r²SCAN run on cubic molybdenum (space group No. 229), pair of substitutional manganese atoms on the Mo sublattice, periodic simulation cell of 108 sites (remark: this method missed its lab check on indium's pairs in Cu and Ag; the functionals find different magnetic states; this functional magnetizes the host in some of these cells, perhaps spuriously) finished: binding energy E_b in the most energetically favorable arrangement identified (positive values indicate attraction) = 0.053 eV
r²SCAN run on orthorhombic nickel monosilicide (space group No. 62), defect complex of As_Si with off-centre N_Ni, MnP structure, supercell of 96 lattice sites, interatomic distance 3.21 Å, site-to-site distance 3.93 Å, 1 shared host neighbour(s), N bonded to 3 Si and 1 Ni (remark: not checked against measurements; may include binding to the vacancy beside N; the interaction reaches far, so further shells and periodic images may matter) finished: binding energy of the complex (positive if association is favoured) = 0.145 eV
RPBE on rescaled r²SCAN geometries run on cubic copper (space group No. 225), interstitial O paired with Mn substituting for Cu, periodic simulation cell of 108 sites (remark: not checked against measurements) finished: binding energy E_b in the most energetically favorable arrangement identified (positive values indicate attraction) = 0.485 eV
PBEsol on rescaled r²SCAN geometries run on Ru (space group P63/mmc), Cl-H pair (Cl off-centre on a vacant Ru site and interstitial H), 96-site supercell, 3.47 Å apart, sharing no host neighbours, Cl beside 3 Ru, H beside 6 Ru (remark: not checked against measurements; may include binding to the vacancy beside Cl) finished: binding energy of the complex (positive if association is favoured) = 0.063 eV
RPBE on rescaled r²SCAN geometries run on cubic ruthenium monoaluminide (space group No. 221), pair of carbon and hydrogen interstitials, CsCl prototype, 108-site supercell, pair distance 3.10 Å, 1 common host neighbour, C coordinated by 2 Al and 4 Ru, H by 2 Ru and 2 Al (remark: not checked against measurements) finished: binding energy of the complex (positive if association is favoured) = -0.015 eV
rev-vdW-DF2 on r²SCAN+rVV10 geometries run on one Y atom on free-standing monolayer 1T-PtSe2 with two Se vacancies, one in each face and as close as they can be (remark: the same calculation in r2SCAN+rVV10 missed its lab check; a lower state that displaces an atom of the sheet isn't counted) finished: binding energy at the most stable site, relative to the free atom (positive = bound) = 6.86 eV, relative energy of the deepest site (zero: adatom on pristine sheet) = -2.59 eV
RPBE on r²SCAN+rVV10 geometries run on one Cr atom on free-standing pristine monolayer 1H-MoS2, at 2% biaxial tension (remark: the same calculation in r2SCAN+rVV10 missed its lab check) finished: binding energy at the most stable site, relative to the free atom (positive = bound) = 0.85 eV, energy of the transition state for crossing the sheet, with the free atom as zero = 0.94 eV
HSE06+rVV10 on r²SCAN+rVV10 geometries run on one V atom on free-standing monolayer 1T-PtS2 with one S vacancy in the upper face (remark: the same calculation in r2SCAN+rVV10 missed its lab check; a lower state that displaces an atom of the sheet isn't counted) finished: binding energy at the most stable site, relative to the free atom (positive = bound) = 4.40 eV